We ran r²SCAN with HSE06 band edges on Zr on Sc's site in delafossite CuScO2 (space group R-3m) (remark: further charges may be stable) and found that its PL band width W(300 K) for hole capture by the -1 state is 0.48 eV.
We ran r²SCAN with HSE06 band edges on a Ba monovacancy in Ba3BO3As (space group P6_3/mmc, hexagonal) (4f site at (1/3, 2/3, 0.6)) (remark: further charges may be stable) and found that its emission FWHM at room temperature for electron capture in charge state -1 is 0.32 eV.